Calculations on the W primary knock-on atom (PKA) in tungsten disulfide (2H phase, S coordination 6, 150 atoms, 0 K, r2SCAN+rVV10 a and c, Miller-Bravais recoil direction [1 -0.71 -0.29 -0.73], 24° from the nearest bond, impact parameter 1.0 Å relative to the S atom 2.2 Å ahead, one trajectory, recoil energy 18.8 eV) with r²SCAN molecular dynamics yield a kinetic energy of the struck atom (at 93.7 fs) of 2.05 eV, a kinetic energy of the struck atom (at 143.96 fs) of 0.84 eV, a kinetic energy of the struck atom (at 209.13 fs) of 0.77 eV, a kinetic energy of the struck atom (at 313.54 fs) of 0.23 eV, a kinetic energy of the struck atom (at 471.11 fs) of 0.46 eV and a kinetic energy of the struck atom (at 704.22 fs) of 0.08 eV.
With rev-vdW-DF2, we obtain for the reaction HF* → F* + H* on Si-terminated PtSi(011) (axes b < a < c) precovered with 5.7 F per nm² (surface cell area 1.58 nm²) (remark: not checked against measurements; the surface itself rearranges; the layer rearranges into a lower form than its reference; an adsorbed state may be short-lived) a reaction energy (each species adsorbed separately) of -0.41 eV.
With PBEsol on HSE06 geometries, we obtain for the Zn-Ga pair (Zn_In–Ga_In) in bixbyite indium oxide (charge 0, spin 1/2, on the In site with 6 O at a mean 2.18 Å and the In site with 6 O at a mean 2.19 Å, about C1 symmetry, nucleus: O with 1 Ga at 1.97 Å and 2 In at 2.20 to 2.23 Å, 2.74 Å from the atom with the most spin) (remark: a lower, rearranged state exists) an isotropic ¹⁷O hyperfine coupling a of -2.48 MHz, an axial ¹⁷O hyperfine coupling b (A∥ = a + 2b) of -11.8 MHz, a quadrupole coupling eQVzz/h of ¹⁷O of -2.38 MHz and a net spin on the atom (in its Voronoi cell) of 0.075 electrons.
Calculations on the protolysis transition state (MoBr₄ + HN(CH₃)₂ → Mo(N(CH₃)₂)Br₃ + HBr, gas phase) (on the S = 1 surface) with ωB97X-D3(BJ) yield a H-Br distance (forming bond) of 1.65 Å and a H-Br Mayer bond order (forming bond) of 0.68.
With LAK on r²SCAN geometries, we obtain for an In atom (bonded to 6 O; 3.30 Å from the defect) at an O vacancy (charge +2; the missing O was bonded to 3 Ga; nearest metals Ga at 2.2 Å, Ga at 2.5 Å, Ga at 2.6 Å, Ga at 2.8 Å and Ga at 3.1 Å) in amorphous ternary oxide containing indium and gallium in a mole ratio of 2 to 1 (remark: such values missed their lab check, which had only other elements; a learned potential made the glass; the structure isn't a minimum in HSE06; the sign means little, as η is near 1) a quadrupole coupling C_Q of ¹¹⁵In of 155 MHz.
Calculations on substitutional beryllium on an titanium site in a-TiSi (mean value over the sites sampled) with RPBE on r²SCAN geometries (remark: not checked against measurements; a learned potential made the glass) yield a substitution energy (against bulk Be and bulk Ti) of 1.68 eV.
Calculations on the N-Ge pair (N_O–Ge_La) in hexagonal lanthanum oxide (charge 0, on the O site with 4 La at 2.37 to 2.45 Å, atom: O with 1 Ge at 1.81 Å and 3 La at 2.57 to 2.71 Å, 1.8 Å from the defect) with r²SCAN ΔSCF (remark: such values missed their lab check) yield a core-level O 1s binding-energy shift (relative to the same site in the perfect crystal) of 0.83 eV, a core-level O 1s binding-energy shift (relative to the mean over O's sites in the perfect crystal) of 0.96 eV, an initial-state part of the O 1s shift (relative to the same site in the perfect crystal) of 0.71 eV and a final-state (screening) part of the O 1s shift (relative to the same site in the perfect crystal) of 0.12 eV.
With rev-vdW-DF2, we obtain for the Al-terminated NiAl(100) surface with one Al atom at 2.9 Å depth replaced by Sb (remark: this method missed its lab check on pure metals) a segregation energy (from the like site 5.7 Å deep, negative if this site is favored) of -0.07 eV.
With HSE06 ΔSCF on r²SCAN+rVV10 geometries, we obtain for a Cl atom (in Cl4HMo; bonded to Mo; 2.3 Å above the adsorbate-free surface's top heavy atom; one of 3 alike) of reacted MoOCl4 (split into Cl4Mo (on H) and O (on Si)) on dimerized Si(100) (2×1) with a monolayer of H, one on each dimer atom (adsorption density 0.85 nm⁻²) (remark: not checked against measurements; other products may be lower) a core-level Cl 2p3/2 binding-energy shift (relative to Cl bonded to Mo in gaseous MoOCl4) of -2.05 eV.
With HSE06 + transition-state theory with a kT/h prefactor, we obtain for the silicon dangling-bond defect with one germanium, one oxygen and one silicon neighbor close to the interface of SiO₂ on Si₀.₅Ge₀.₅(001) strained to the silicon lattice constant (0.7 Å into the Si0.5Ge0.5 from interface 2, total charge -1, reaction: Si-H + H in a bond of the channel → bare Si + H2) (remark: one path at one site in one model; the bonds that change differ from those named; this method missed its lab check) a log10 of the zero-point-corrected forward rate per second (at 125 °C) of -1.3 and a log10 of the zero-point-corrected forward rate per second (at 400 °C) of 4.7.
Calculations on vacancy-assisted K migration in niobium diboride in P6/mmm, hexagonal (Nb-site substitutional–vacancy pair, vacancy also on the Nb site) with PBEsol on r²SCAN geometries (remark: the same calculation in r2SCAN missed its lab check) yield an activation energy of diffusion at a fixed vacancy concentration of 6.39 eV.
With r²SCAN+rVV10, we obtain for an unsupported (101) thin film of I41/amd anatase TiO₂ with a thickness of 6 metal-atom layers (2×1 cell, bare, 2 In on Ti sites and 1 O vacancy per 39 Å² cell, dopants in the outermost cation layer) (remark: this method missed its lab check) a segregation energy from the film's middle (negative if favorable) of -0.276 eV per In.
Calculations on the aqueous conversion of [La(HSO4)(H2O)7]²⁺ (square antiprismatic, singlet, ligand bound by 1 sulfuryl O, protonated at sulfuryl O) to [La(HSO4)(H2O)8]²⁺ (tricapped trigonal prismatic, singlet, ligand bound by 1 sulfuryl O, protonated at sulfuryl O) (balanced by liquid water; ligand, in any protonation state: sulfate) with LC-ωPBE-D3(BJ)/SMD//B3LYP-D4 with no outer waters (remark: not checked against measurements) yield a standard Gibbs energy change at 25 °C of 7.4 kJ/mol.
With r²SCAN+rVV10, we obtain for a C atom (in C3H9Si; bonded to 3 H and Si; one of 3 alike) of reacted SiHMe3 (split into C3H9Si (on O) and H (on Ga)) on bare β-Ga2O3(010) (coverage 0.73 per nm²) (remark: the surface is metastable, as it has a lower form; other products may be lower) a shortest bond length C-H of 1.09 Å, a longest bond length C-H of 1.10 Å, a bond length C-Si of 1.86 Å and a height above the adsorbate-free surface's top heavy atom of 3.1 Å.
With r²SCAN, we obtain for planar-constrained hexagonal h-ZnS with 41.7% of the cations replaced by Cd (zero stress, one Zn₂₈Cd₂₀S₄₈ special quasirandom structure (SQS)) (remark: not checked against measurements) a lattice constant a of 4.128 Å and a lattice constant c of 5.877 Å.
With r²SCAN+rVV10, we obtain for Mn_5 cluster on 1L-MoTe₂ (most stable isomer not lying flat on the surface) a shortest Mn-Mn distance within the cluster of 2.47 Å, a shortest distance to a surface Te atom of 2.63 Å, a net Bader charge on the cluster of 0.99 e, a net Hirshfeld spin moment on the cluster of 3.3 μB and an adhesion energy against the free cluster frozen in this shape (positive if bound) of 2.57 eV.
Calculations on Cu(CF₃C(O)CC(CF₃)O)(ads) → Cu(ads) + CF₃C(O)CC(CF₃)O(ads) on η2-CuAl(001) (mixed Al/Cu termination, cell axes ordered b < c < a) with r²SCAN+rVV10//rev-vdW-DF2 (remark: this method puts whole depositions too far uphill) yield a reaction energy (each species adsorbed separately) of -0.07 eV.
Calculations on NbI₅ + Al(CH₃)₂Cl → NbClI₄ + Al(CH₃)₂I (gas-phase ligand exchange) with ωB97M-V//ωB97X-D3(BJ) (remark: not checked against measurements) yield a reaction enthalpy at 298 K of 0.5 kJ/mol, a Gibbs energy of reaction at 100 °C and 1 bar of -2.7 kJ/mol, a Gibbs energy of reaction at 200 °C and 1 bar of -3.9 kJ/mol, a Gibbs energy of reaction at 300 °C and 1 bar of -5.2 kJ/mol and a Gibbs energy of reaction at 400 °C and 1 bar of -6.6 kJ/mol.
With PBEsol, we obtain for Pt diffusion along the coincidence interface of Cu(111) with bcc Ta(110) (domain matching at 14:10 surface unit cells, 10.2° twist, Ta carrying strains of 3.1% and -2.7%) (remark: the same calculation in r2SCAN missed its lab check; an idealized interface) a segregation energy from its most stable site in bulk Cu (negative if bound) of -0.73 eV.
Calculations on the H-Ge pair (Hᵢ–Ge_Al) in w-aluminum nitride (charge +1, spin 1/2, about Cs symmetry, nucleus: Al with 4 N at 1.88 to 1.90 Å, 3.96 Å from the atom with the most spin) with HSE06 (remark: this charge is never the stable one) yield a quadrupole coupling eQVzz/h of ²⁷Al of 1.92 MHz, a field-gradient asymmetry η of 0.75, a net spin on the atom (in its Voronoi cell) of 0.012 electrons, a net s spin on the atom (in its PAW sphere) of 0.003 electrons, a net p spin on the atom (in its PAW sphere) of 0.006 electrons and a net d spin on the atom (in its PAW sphere) of 0.002 electrons.
Calculations on the band of the rock of CH3 bonded to three Mo (the lower in wavenumber of 2 such; one mode per cell) at the reacting site after the step Pt(MeCp)Me3 → Pt(MeCp)Me2* + Me* on pristine Mo(110) (cell area 1.1 nm²) with PBEsol (remark: such values missed their lab check in r2SCAN+rVV10; other bonds also changed, which the equation doesn't show; the product may have lower forms) yield a harmonic wavenumber of 447 cm-1.
With r²SCAN with half a core hole, we obtain for an O atom (neighbours Ga at 1.83 Å (which has 4 O), Ga at 1.86 Å (4 O), Ga at 1.89 Å (4 O)) in amorphous ternary oxide containing gallium and zinc in a mole ratio of 2 to 1 (quenched structure 2, no defects, broadening of 1 eV, energy axis shifted so the ZnO peak matches experiment) (remark: not checked against measurements; a learned potential made the glass) a peak cross-section of the O K-edge absorption (the only peak) of 1.53 Mb.
With HSE06, we obtain for a Rh atom occupying a Hf lattice site (Rh_Hf) in monoclinic hafnium oxide (charge 0, spin 1/2, about C1 symmetry, nucleus: O with 3 Hf at 2.15 to 2.30 Å and 1 Rh at 2.17 Å, 2.17 Å from the atom with the most spin) a net p spin on the atom (in its PAW sphere) of 0.006 electrons.
With LC-ωPBE-D3(BJ)/SMD//B3LYP-D4 with no outer waters, we obtain for the aqueous conversion of [Ce(CH3O3S)(H2O)8]²⁺ (tricapped trigonal prismatic, doublet, ligand bound by 1 sulfuryl O) to [Ce(CH3O3S)(H2O)7]²⁺ (tricapped trigonal prismatic, doublet, ligand bound by 2 sulfuryl O) (balanced by liquid water; ligand, in any protonation state: methanesulfonate) (remark: not checked against measurements) a standard Gibbs energy change at 25 °C of -6.3 kJ/mol.